{"formula": "SiO2(101) (α-cristobalite, 4.9 single silanols/nm²)", "case": "band of the Si-O stretch of O bonded to Mo and Si (mixed with the Mo-O stretch of O bonded to Mo and Si; one mode per cell) at the reacting site after the step O-MoCl3(OH)* + H2O → O-MoCl2(OH)2* + HCl (earlier: MoCl5 binds at O-H and loses Cl as HCl, then H2O replaces the grafted group's Cl with OH, releasing HCl), simulation cell of 1.6 nm²", "xc": "r²SCAN+rVV10", "remark": "such values missed their lab check in r2SCAN+rVV10; the product may have lower forms", "band position (harmonic approximation) [cm^-1]": 988, "harmonic band position after H → D exchange [cm^-1]": 988}